DFT results

With r²SCAN, we obtain for the rock-salt MgO Σ3 (557̄)/(1̄1̄3)[11̄0] asymmetric tilt grain boundary a r_max of interstitial sites (site centre to nearest nucleus) of 2.17 Å.
With r²SCAN, we obtain for the Σ3 [11̄0] asymmetric tilt CSL boundary joining the (551̄) and (117) planes in diamond-cubic carbon (remark: the boundary was relaxed in a higher electronic state) a r_max of interstitial sites (site centre to nearest nucleus) of 1.89 Å.
Calculations on the Σ29(520)[001] STGB in a bicrystal of fcc Al with r²SCAN yield a r_max of interstitial sites (site centre to nearest nucleus) of 2.36 Å.
Calculations on the Σ21 (111) twist grain boundary in diamond-cubic Si with r²SCAN yield a r_max of interstitial sites (site centre to nearest nucleus) of 2.68 Å.
With r²SCAN, we obtain for the (6̄ 6 5)/(7̄ 7 1) asymmetric tilt grain boundary with a 24.7° misorientation about [110] in fcc Cu (remark: a lower structure may exist; may depend on the cell's size) a r_max of the interstitial voids (to the nearest nucleus) of 1.98 Å.
With r²SCAN, we obtain for the Σ5 (001) twist grain boundary in fcc Ag a r_max of interstitial sites (site centre to nearest nucleus) of 2.15 Å.
With r²SCAN, we obtain for the Σ89 (13 3 0)[001] symmetric tilt grain boundary in bcc W a r_max of interstitial sites (site centre to nearest nucleus) of 2.34 Å.
Calculations on the Σ57 (227)[1-10] symmetric tilt grain boundary in fcc Rh with r²SCAN yield a r_max of interstitial sites (site centre to nearest nucleus) of 2.11 Å.
Calculations on the Σ5 (310)[001] symmetric tilt grain boundary in rutile TiO2 with r²SCAN (remark: may depend on the cell's size) yield a r_max of interstitial sites (site centre to nearest nucleus) of 2.10 Å.
With r²SCAN, we obtain for the Σ35 (513)[11-2] symmetric tilt grain boundary in rock-salt TaC a r_max of interstitial sites (site centre to nearest nucleus) of 2.04 Å.
Calculations on the (22-45)[1-100] symmetric tilt grain boundary in hcp Ru with r²SCAN yield a r_max of interstitial sites (site centre to nearest nucleus) of 2.26 Å.
With r²SCAN, we obtain for the asymmetric 46.8° grain boundary (1 -12 8)/(14 -3 2) (Σ19) in bcc Mo a r_max of the interstitial voids (to the nearest nucleus) of 2.21 Å.
Calculations on the Σ7 (41-50) twin boundary in WC-type MoP with r²SCAN yield a r_max of interstitial sites (site centre to nearest nucleus) of 2.16 Å.
With r²SCAN, we obtain for the Σ = 33 (225) STGB (misorientation axis [11̄0]) in bcc tantalum (remark: may depend on the cell's size) a r_max of interstitial sites (site centre to nearest nucleus) of 2.16 Å.
With r²SCAN, we obtain for the asymmetric 52.2° grain boundary (5 -11 3)/(-5 -9 7) (Σ31) in L12 Al3Sc a r_max of the interstitial voids (to the nearest nucleus) of 2.39 Å.
With r²SCAN, we obtain for the symmetrical tilt grain boundary (112̄1)[11̄00] in hcp rhenium a r_max of interstitial sites (site centre to nearest nucleus) of 1.94 Å.
Calculations on the Σ57 STGB with boundary plane (558) and tilt axis [11̄0] in bcc niobium with r²SCAN (remark: may depend on the cell's size) yield a r_max of interstitial sites (site centre to nearest nucleus) of 2.12 Å.
Calculations on asymmetric Σ3 (557̄)/(1̄1̄3) tilt boundary about [11̄0] in face-centred cubic iridium with r²SCAN yield a r_max of interstitial sites (site centre to nearest nucleus) of 2.13 Å.
With r²SCAN, we obtain for the (212) twin boundary in monoclinic HfO2 a r_max of interstitial sites (site centre to nearest nucleus) of 2.23 Å.
With r²SCAN, we obtain for the (103)[010] symmetric tilt grain boundary in MoSi₂ with the C11b structure a r_max of interstitial sites (site centre to nearest nucleus) of 1.75 Å.
Calculations on the Σ17(410)[001] STGB in rocksalt HfN with r²SCAN yield a r_max of interstitial sites (site centre to nearest nucleus) of 2.33 Å.
With r²SCAN, we obtain for the (301)[010] symmetric tilt grain boundary in rutile SnO2 a r_max of interstitial sites (site centre to nearest nucleus) of 2.12 Å.
With r²SCAN, we obtain for the Σ51 (117)[1-10] symmetric tilt grain boundary in CsCl-type RhAl a r_max of interstitial sites (site centre to nearest nucleus) of 2.14 Å.
With r²SCAN, we obtain for the symmetrical tilt grain boundary (112̄4)[11̄00] in hcp titanium (remark: r2SCAN puts another bulk phase lower; may depend on the cell's size; the boundary is a wide layer) a r_max of interstitial sites (site centre to nearest nucleus) of 2.05 Å.
With r²SCAN, we obtain for the (213̄1) twin boundary in WC-type TaN a r_max of interstitial sites (site centre to nearest nucleus) of 2.03 Å.
With r²SCAN, we obtain for the Σ5 (310)[001] symmetric tilt grain boundary in fluorite CoSi2 (remark: may include another fault beside the boundary; a lower structure may exist) a r_max of interstitial sites (site centre to nearest nucleus) of 2.49 Å.
Calculations on the (503) symmetric tilt boundary about the [010] axis in β-phase Sn with r²SCAN (remark: r2SCAN puts another bulk phase lower; may depend on the cell's size; the boundary is a wide layer) yield a r_max of interstitial sites (site centre to nearest nucleus) of 2.62 Å.
Calculations on a Σ17 symmetric tilt grain boundary with boundary plane (530) and tilt axis [001] in RuAl (CsCl structure) with r²SCAN (remark: may depend on the cell's size) yield a r_max of interstitial sites (site centre to nearest nucleus) of 2.10 Å.
Calculations on the (102) twin boundary in TiSi₂ with the C54 structure (cell setting with a < b < c) with r²SCAN yield a r_max of interstitial sites (site centre to nearest nucleus) of 2.13 Å.
Calculations on the asymmetric 56° grain boundary (-7 -3 2)/(-3 -1 6) in θ-CuAl2 with r²SCAN yield a r_max of the interstitial voids (to the nearest nucleus) of 2.13 Å.
Calculations on the asymmetric 40.5° grain boundary (5 -14 3)/(-5 -13 6) (Σ23) in fcc Au with r²SCAN yield a r_max of the interstitial voids (to the nearest nucleus) of 2.41 Å.
Calculations on the (2̄01) twin interface in beta-Ga₂O₃ with r²SCAN yield a r_max of interstitial sites (site centre to nearest nucleus) of 1.99 Å.